Calculated properties

amorphous InGaZnO4, In atom (neighbours O at 2.11, 2.12, 2.19, 2.19 and 2.30 Å; nearest metal Zn at 3.09 Å; 4.18 Å from the defect) at an O vacancy with one H 2.7 Å away (charge 0; as H on metal; the missing O was bonded to 1 In, 1 Ga and 1 Zn; the metals nearest to the vacant site are In at 2.0 Å, Zn at 2.1 Å, Zn at 2.3 Å, Zn at 3.1 Å and In at 3.2 Å) / r²SCAN (remark: a learned potential made the glass; the structure isn't a minimum in HSE06; it may ionize in a larger cell; this form is never the stable one in HSE06) / s contribution to the local spin moment in the PAW sphere: 0.005 electrons / p-orbital spin population in the atom's PAW sphere: 0.001 electrons / d component of the site-projected spin magnetisation (PAW sphere): 0.000 electrons
amorphous SiO2 with 4.1 F per nm², etch step (*O)2SiF2 + HF(g) + HF(g) → (*O)SiF3 + *OH + HF(g) (HF breaking the Si-O back bond, with a second HF as the proton's relay; once the site has reacted with 1 HF), at the Si that starts bonded to F at 1.56, F at 1.57, O at 1.60 and O at 1.60 Å, whose 1.60 Å bond breaks, 1.45 nm² cell / transition-state theory on r2SCAN+rVV10 (remark: this method missed its lab check on barriers; a higher saddle may lie on the way; one patch of a glass that a learned potential made; one site of one small amorphous model; the surface is metastable, as it has a lower form) / log₁₀ of the surface reaction rate constant k (s⁻¹) from the adsorbed state at 25 °C: -1.1 / log₁₀ of the surface reaction rate constant k (s⁻¹) from the adsorbed state at 250 °C: 4.3 / log₁₀ of the surface reaction rate constant k (s⁻¹) from the adsorbed state at 600 °C: 7.2
In-Ga-O in the amorphous phase (In:Ga at. ratio 1:2), In atom (bonded to 5 O and 1 H; to 5 O without the defect; 1.96 Å from the defect) at interstitial H (charge -1; as H on metal; nearest metals Ga at 1.8 Å, In at 2.0 Å, In at 2.1 Å, Ga at 3.0 Å and Ga at 3.6 Å) / r²SCAN (remark: not checked against measurements; a learned potential made the glass; usually not the lowest form at this charge; without the cell's charged background, about 0.2 eV higher per unit of positive charge; with the core hole its sign may differ) / initial-state In 1s core-level binding energy shift relative to the In average in the defect-free film: 0.29 eV / initial-state ΔBE(In 1s) vs. the same atom without the defect: 0.29 eV
polar Pca2₁ phase of Hf0.5Zr0.5O2 with 6.25 cat.% Ca and compensating vacancies on 3.12% of O sites, film constrained in plane to the (001) net of the polar phase, biaxially strained by +2%, own lowest-energy orientation, alloy modeled by one Hf15Zr15Ca2O62 SQS / GGA-PBEsol (remark: not checked against measurements) / energy referenced to the polar Pca21 film: -16.9 meV per formula unit
antiparallel MgBr2/GaSe heterobilayer with AbbA BaC stacking (MgBr2 on top), site letters run upward, cations lowercase and anions uppercase, layers constrained to equal in-plane lattice constants / r2SCAN+rVV10 (remark: not checked against measurements) / E_VBM relative to the top-surface vacuum level, at k = Γ + 0.21(K − Γ): -5.907 eV / wavefunction weight on layer 1 from the bottom at the valence band edge Ev: 97 % / wavefunction weight on layer 2 from the bottom at the valence band edge Ev: 3 % / EC(Γ) − E_vac,top: -3.546 eV / contribution of layer 1 from the bottom to the conduction band minimum: 98 % / contribution of layer 2 from the bottom to the conduction band minimum: 2 %
SiHCl3* scission to SiCl3* + H* on Si-terminated IrSi (011) (axis convention b < a < c) precovered by 7.6 Si nm⁻², lateral cell area: 1.57 nm² / harmonic transition-state theory on RPBE//rev-vdW-DF2 (remark: may be too fast, as any rise to the separated fragments isn't counted) / log10 of the reaction probability per gas-surface collision at 300 °C: -9.8
Aurivillius-phase strontium bismuth tantalate (Cmc21), Ag(i) / DD-RSH-CAM / shortest Ag–O bond length, q = +3: 1.96 angstrom / shortest Ag–O bond length, q = +2: 2.12 angstrom / shortest Ag–O bond length, q = +1: 2.21 angstrom
aqueous cleavage of the Si-Si bond of Si(OH)3-SiH2PH2 (a cluster model of phosphorus-doped silicon) by HF, 3 additional explicit water molecules, 1 M etchant, associative mechanism / ωB97M-V/SMD//B3LYP-D4 (remark: this method missed its lab check) / reactant complex (RC) electronic energy relative to infinitely separated reactants: -30.0 kJ mol⁻¹ / electronic energy of TS1 (Si–F bond formation) relative to the isolated reactants: -7.5 kJ mol⁻¹ / electronic energy of the first intermediate (adduct) relative to the separated reactants: -31.2 kJ mol⁻¹ / second-transition-state electronic energy ΔE measured from the isolated reactants (Si–Si bond scission): 10.2 kJ mol⁻¹ / Eel(INT2, bond cleaved, new group on the center) − Eel(separated reactants): -6.1 kJ mol⁻¹ / electronic energy of TS3 (H transfer) relative to the separated reactants: 4.5 kJ mol⁻¹
the reaction N2H4* → NH2NH* + H* on Ir(211) precovered with 1.6 (MeCp) per nm², 1.82 nm² cell / harmonic transition-state theory on RPBE//rev-vdW-DF2 (remark: any barrier to entering the layer is left out) / log10 of the unblocked reaction probability per gas-surface encounter at 300 °C (no blocking by the layer): -2.3
wurtzite AlN (P63mc), Mg on Al's site next to Ti on Al's site, charge 0, atom: N with 1 Ti at 1.87 Å, 2 Al at 1.88 Å and 1 Mg at 2.07 Å, 1.9 Å from the defect / PBEsol ΔSCF on r2SCAN geometries (remark: such values missed their lab check) / change in nitrogen 1s binding energy from its perfect-crystal value: -0.10 eV
interstitial H near the interface of amorphous Al2O3 on ZnO(11-20), 2.7 Å into the amorphous Al2O3 from interface 1, bonded to 1 O at charge +1, bonded to 2 Al at charge -1 / HSE (remark: one site in one model) / net magnetic moment (spin only) in charge state +1: 0.00 μ_B / d(H–O), shortest bond of the H atom, q = +1: 1.013 angstrom / intrinsic atomic orbital (IAO) partial charge of H in charge state +1: 0.39 e
fluorinated m-ZrO2(-111) with 18.0 F/nm², reaction Zr(C2H5)* + F* + Zn(C2H5)2(g) → Zr(C2H5)2* + ZnF(C2H5)(g) at a top Zr atom (originally bonded to 6 F; already out on the surface, 6.4 Å from its lattice site), rebuilt surface, 1.33 nm² simulation cell / ωB97M-V//r2SCAN+rVV10 (remark: not checked against measurements; includes a rearrangement of the surface; the surface has many rebuilt forms, and lower ones may exist; the surface is metastable, as it has a lower form) / ΔE_rxn for the ligand-uptake step: 1.33 eV
ZB gallium arsenide, Va(As)–Ga(As) complex, charge 0, spin 1/2, about C1 symmetry, nucleus: Ga with 3 As at 2.43 to 2.51 Å and 1 Ga at 2.48 Å, 2.48 Å from the atom with the most spin / DD-PBE0 on HSE06 geometries (remark: the isotropic part lacks core polarization) / gallium-69 contact hyperfine constant: 437 MHz / axial hyperfine coupling constant b of ⁶⁹Ga (with A∥ = a + 2b): 34.8 MHz
(Bi, Na) co-doped CaTiO3 perovskite (1 Bi and 1 Na on Ca sites per 8 f.u.), 0 K clamped monodomain response, lowest-energy atomic arrangement found, zero-stress geometry in Pm, axes apc ≤ bpc ≤ cpc / LDA (remark: the same calculation in r2SCAN+rVV10 missed its lab check; the perovskite cell's tilts and polarity may come from its cation order; the cell is polar, so this may be a frozen ferroelectric's response; r2SCAN+rVV10 overestimates undoped CaTiO3's permittivity) / smallest eigenvalue of the static dielectric tensor: 114 / intermediate principal value of the static permittivity tensor: 171 / static dielectric constant κ along the highest-permittivity principal axis: 203
palladium silicide (P-62m), solute Be atoms, chemical potentials bounded by the elemental phases or spontaneous vacancy formation, competing compounds not considered / RPBE on r2SCAN geometries (remark: not checked against measurements) / activation energy for interstitial diffusion at equilibrium under Pd-rich conditions, referenced to the most stable site: 2.71 eV / activation energy for interstitial diffusion at equilibrium under Si-rich conditions, referenced to the most stable site: 1.54 eV
Cl substituted for Si at the coincidence interface of tetragonal MoSi2(110) and the N-terminated wurtzite AlN(000-1) surface, one solute per 0.71 nm² of interface, lattice-matched at 4:9 surface cells with a 0.1° twist, mismatch strain of -2.8% and -3.1% taken up by AlN / RPBE (remark: the same calculation in r2SCAN missed its lab check; an idealized interface, with no sites tried inside the AlN; the conductor would break within itself first; the fracture surfaces are metastable) / change in ideal work of separation per segregant atom, Rice-Wang thermodynamic model, segregant on the MoSi2 fracture surface (negative if embrittling): -3.45 eV
clean Al(111), band of the symmetric C-H stretch of CH3 bonded to Si (3 modes per cell) at the reacting site before the step SiMe3* → SiMe2* + Me* (earlier: SiMe3(NMe2) dissociates at its bond to NMe2), A_cell = 1.1 nm² / GGA-PBEsol (remark: such values missed their lab check in r2SCAN+rVV10) / harmonic vibrational frequency (intensity-weighted average): 2930 1/cm
SiBr3Cl(ads) on the mixed Sc–Si termination of ScSi(010) (unit cell edges c < a < b) / optB88-vdW//rev-vdW-DF2 (remark: the same calculation in rev-vdW-DF2 missed its lab check on binding energies) / harmonic Gibbs free energy of adsorption at 10 Pa and 200 °C: -2.20 eV / harmonic Gibbs free energy of adsorption at 10 Pa and 300 °C: -1.96 eV / harmonic Gibbs free energy of adsorption at 10 Pa and 400 °C: -1.72 eV
amorphous In-Ga-Zn oxide (In:Ga:Zn = 2:3:1), Ga atom (neighbours O at 1.82, 1.83, 1.84 and 1.88 Å; nearest metal Ga at 3.04 Å; 2.37 Å from the defect) at interstitial H (charge +1; as a hydroxyl; nearest metals Ga at 2.4 Å, In at 2.5 Å, Ga at 2.5 Å, Ga at 2.8 Å and Ga at 3.0 Å) / r2SCAN ΔSCF (remark: not checked against measurements; a learned potential made the glass; includes a lasting rearrangement of the glass; without the cell's charged background, about 0.2 eV higher per unit of positive charge) / Ga 2p core-level shift (CLS) from the mean Ga binding energy in the pristine film: 0.19 eV
In-Zn-O in the amorphous phase (In:Zn at. ratio 1:2), Zn atom (bonded to 4 O; 2.63 Å from the defect) at interstitial H (charge +1; as a hydroxyl; nearest metals Zn at 2.5 Å, Zn at 2.6 Å, Zn at 2.6 Å, Zn at 2.7 Å and Zn at 2.9 Å) / r²SCAN (remark: such values missed their lab check; a learned potential made the glass) / ⁶⁷Zn quadrupole coupling C_Q (eQV_zz/h): 22.4 MHz / ηQ: 0.62
amorphous InGaZn4O7 capped with amorphous HfO2, O atom (bonded to 3 Zn at 1.97 to 2.06 Å and 1 In at 2.07 Å; 4.4 Å from the defect's centre; 2.8 Å into the amorphous InGaZn4O7 from the interface) at an O vacancy (charge +2; 0.6 Å into the amorphous InGaZn4O7 from the interface) in a stack / PBEsol ΔSCF on HSE06 geometries (remark: atoms' shifts narrowly missed their lab check; one small model of the interface; includes a wider rearrangement of the stack) / core-level shift (CLS) of O 1s from its mean binding energy inside the pristine (defect-free) amorphous InGaZn4O7: 0.29 eV / initial-state term of the O 1s XPS chemical shift, measured from the mean peak position within the amorphous InGaZn4O7 layer of the model without the defect: 0.30 eV / screening contribution to the O 1s binding-energy shift with respect to the average inside the a-InGaZn4O7 without the defect: -0.01 eV
the reaction SiI2CH3* → SiICH3* + I* on Si-terminated HfSi(210) (axes b < c < a) / RPBE//rev-vdW-DF2 / activation energy from the adsorbed reactant: 0.05 eV
H3PO4-assisted attack of water on Si(OH)3-OGa(OH)2(H2O) (a cluster representing gallium silicate) that breaks the Si–O bond in aqueous solution, 3 additional explicit water molecules, 1 M etchant, associative mechanism / ωB97M-V/C-PCM//B3LYP-D4 (remark: this method missed its lab check; B3LYP-D4 and ωB97M-V disagree, so the saddle may be misplaced; the metal has fewer neighbors than in many solids, so may react far more easily than its film; the metal may hold too few waters; forms with a further bridge, which can be much lower, were left out) / ΔG‡ at 25 °C (maximum rise in G from the reactants or any prior minimum): 62.7 kJ mol⁻¹ / log₁₀(k_TST/s⁻¹) per bond (25 °C, [etchant] = 1 M): 1.8
Al2SbAs (P-4m2), F on Sb's site, an ordered alloy / HSE / shortest F–Al bond length, q = +2: 1.88 angstrom / magnitude of the F displacement from its lattice site for defect charge +2: 1.21 angstrom / shortest F–Al bond length, q = 0: 1.88 angstrom / magnitude of the F displacement from its lattice site for defect charge 0: 1.44 angstrom